First-principles data

When a surface Hf atom (bonded to 6 O, and to Cl of the adsorbate; 3.1 Å below the adsorbate-free surface's top heavy atom) beside intact adsorbed GeCl4 on amorphous HfO2 with 6.7 OH groups/nm² (coverage 0.84 per nm²) is calculated with r2SCAN ΔSCF on r2SCAN+rVV10 geometries (remark: its lab check passed, but had no case like this; one small patch, and a learned potential made the glass; its calibration, in a metal, may not carry over; at best metastable, as a reacted form is lower; less sure for a transition metal in a compound), the binding energy Eb of the hafnium 4f7/2 level with respect to the vacuum level of the surface without adsorbates (calibrated to one measured line) is 21.09 eV.